Computed values

YSc3Pd8Sn4 in R-3m by r²SCAN -> intensity reflection coefficient at 450 nm 33 %, intensity reflection coefficient at 550 nm 42 %, intensity reflection coefficient at 633 nm 54 %, intensity reflection coefficient at 650 nm 56 %
WAlB4 in Immm by r²SCAN -> intensity reflection coefficient at 450 nm 41 %, intensity reflection coefficient at 550 nm 40 %, intensity reflection coefficient at 633 nm 43 %, intensity reflection coefficient at 650 nm 46 %
NdPtIn in P-62m by r²SCAN -> intensity reflection coefficient at 450 nm 48 %, intensity reflection coefficient at 550 nm 52 %, intensity reflection coefficient at 633 nm 51 %, intensity reflection coefficient at 650 nm 51 %
Bi3Sb in Pmm2 by r²SCAN+rVV10 -> intensity reflection coefficient at 450 nm 81 %, intensity reflection coefficient at 550 nm 80 %, intensity reflection coefficient at 633 nm 78 %, intensity reflection coefficient at 650 nm 77 %
Pd5SbSe2 in I4/mmm by r²SCAN+rVV10 -> intensity reflection coefficient at 450 nm 57 %, intensity reflection coefficient at 550 nm 60 %, intensity reflection coefficient at 633 nm 56 %, intensity reflection coefficient at 650 nm 55 %
BaPtZnSn2 in P4/nmm by r²SCAN -> intensity reflection coefficient at 450 nm 45 %, intensity reflection coefficient at 550 nm 47 %, intensity reflection coefficient at 633 nm 54 %, intensity reflection coefficient at 650 nm 53 %
Sr2Pt3CuAl4 in P-4m2 by r²SCAN -> intensity reflection coefficient at 450 nm 65 %, intensity reflection coefficient at 550 nm 68 %, intensity reflection coefficient at 633 nm 69 %, intensity reflection coefficient at 650 nm 69 %
Ca2Rh4SnGe3 in P-4m2 by r²SCAN -> intensity reflection coefficient at 450 nm 47 %, intensity reflection coefficient at 550 nm 52 %, intensity reflection coefficient at 633 nm 64 %, intensity reflection coefficient at 650 nm 64 %
V2CrAl in P4/mmm by r²SCAN -> intensity reflection coefficient at 450 nm 53 %, intensity reflection coefficient at 550 nm 56 %, intensity reflection coefficient at 633 nm 58 %, intensity reflection coefficient at 650 nm 57 %
Ca2NiIr3Sb4 in P-4m2 by r²SCAN -> intensity reflection coefficient at 450 nm 38 %, intensity reflection coefficient at 550 nm 46 %, intensity reflection coefficient at 633 nm 51 %, intensity reflection coefficient at 650 nm 52 %
Mg3NiGa3Ge2 in P-62m by r²SCAN -> intensity reflection coefficient at 450 nm 59 %, intensity reflection coefficient at 550 nm 63 %, intensity reflection coefficient at 633 nm 67 %, intensity reflection coefficient at 650 nm 67 %
ScMg6Ag in P4/mmm by r²SCAN -> intensity reflection coefficient at 450 nm 71 %, intensity reflection coefficient at 550 nm 71 %, intensity reflection coefficient at 633 nm 73 %, intensity reflection coefficient at 650 nm 73 %
CsCl-type YbAg by r²SCAN -> intensity reflection coefficient at 450 nm 56 %, intensity reflection coefficient at 550 nm 55 %, intensity reflection coefficient at 633 nm 54 %, intensity reflection coefficient at 650 nm 57 %
TiNiAl2 in P4/mmm by r²SCAN -> intensity reflection coefficient at 450 nm 47 %, intensity reflection coefficient at 550 nm 49 %, intensity reflection coefficient at 633 nm 53 %, intensity reflection coefficient at 650 nm 53 %
Pt2InBi2 in P21/m by r²SCAN -> intensity reflection coefficient at 450 nm 52 %, intensity reflection coefficient at 550 nm 59 %, intensity reflection coefficient at 633 nm 60 %, intensity reflection coefficient at 650 nm 61 %
Ba2RhAg in P21/m by r²SCAN -> intensity reflection coefficient at 450 nm 51 %, intensity reflection coefficient at 550 nm 48 %, intensity reflection coefficient at 633 nm 49 %, intensity reflection coefficient at 650 nm 49 %
Pd12SiBi3 in P4/mmm by r²SCAN -> intensity reflection coefficient at 450 nm 64 %, intensity reflection coefficient at 550 nm 66 %, intensity reflection coefficient at 633 nm 65 %, intensity reflection coefficient at 650 nm 65 %
ZrAuZn in Immm by r²SCAN -> intensity reflection coefficient at 450 nm 54 %, intensity reflection coefficient at 550 nm 62 %, intensity reflection coefficient at 633 nm 62 %, intensity reflection coefficient at 650 nm 62 %
MgRuSb in P4/nmm by r²SCAN -> intensity reflection coefficient at 450 nm 39 %, intensity reflection coefficient at 550 nm 37 %, intensity reflection coefficient at 633 nm 41 %, intensity reflection coefficient at 650 nm 42 %
TiPd8Sn2 in C2/m by r²SCAN -> intensity reflection coefficient at 450 nm 59 %, intensity reflection coefficient at 550 nm 65 %, intensity reflection coefficient at 633 nm 66 %, intensity reflection coefficient at 650 nm 65 %
Ca2RhB in R3m by r²SCAN+rVV10 -> intensity reflection coefficient at 450 nm 42 %, intensity reflection coefficient at 550 nm 57 %, intensity reflection coefficient at 633 nm 52 %, intensity reflection coefficient at 650 nm 50 %
Au3Bi5Sb in P31m by r²SCAN+rVV10 -> intensity reflection coefficient at 450 nm 83 %, intensity reflection coefficient at 550 nm 83 %, intensity reflection coefficient at 633 nm 80 %, intensity reflection coefficient at 650 nm 81 %
Sr2Mg4AlSn3 in P-4m2 by r²SCAN -> intensity reflection coefficient at 450 nm 54 %, intensity reflection coefficient at 550 nm 50 %, intensity reflection coefficient at 633 nm 42 %, intensity reflection coefficient at 650 nm 42 %
T′-La2PdO4 by r²SCAN -> intensity reflection coefficient at 450 nm 16 %, intensity reflection coefficient at 550 nm 14 %, intensity reflection coefficient at 633 nm 12 %, intensity reflection coefficient at 650 nm 12 %
Sc8P3NS4 in R-3m by r²SCAN -> intensity reflection coefficient at 450 nm 29 %, intensity reflection coefficient at 550 nm 25 %, intensity reflection coefficient at 633 nm 19 %, intensity reflection coefficient at 650 nm 17 %
Pt2MnAl in P4/mmm by r²SCAN -> intensity reflection coefficient at 450 nm 53 %, intensity reflection coefficient at 550 nm 54 %, intensity reflection coefficient at 633 nm 58 %, intensity reflection coefficient at 650 nm 59 %
Sr2AgAu3Al4 in P-4m2 by r²SCAN -> intensity reflection coefficient at 450 nm 64 %, intensity reflection coefficient at 550 nm 65 %, intensity reflection coefficient at 633 nm 65 %, intensity reflection coefficient at 650 nm 66 %
AuTi3N2 in P63/mmc by r²SCAN -> intensity reflection coefficient at 450 nm 60 %, intensity reflection coefficient at 550 nm 56 %, intensity reflection coefficient at 633 nm 57 %, intensity reflection coefficient at 650 nm 57 %
CoInSn3 in C2/m by r²SCAN -> intensity reflection coefficient at 450 nm 68 %, intensity reflection coefficient at 550 nm 68 %, intensity reflection coefficient at 633 nm 67 %, intensity reflection coefficient at 650 nm 67 %
Mg6IrPt5 in Cmmm by r²SCAN -> intensity reflection coefficient at 450 nm 59 %, intensity reflection coefficient at 550 nm 64 %, intensity reflection coefficient at 633 nm 67 %, intensity reflection coefficient at 650 nm 68 %
HfSe in P63/mmc by r²SCAN -> intensity reflection coefficient at 450 nm 48 %, intensity reflection coefficient at 550 nm 47 %, intensity reflection coefficient at 633 nm 50 %, intensity reflection coefficient at 650 nm 51 %
Co2Ni3Cu in P4/mmm by r²SCAN -> intensity reflection coefficient at 450 nm 63 %, intensity reflection coefficient at 550 nm 66 %, intensity reflection coefficient at 633 nm 69 %, intensity reflection coefficient at 650 nm 69 %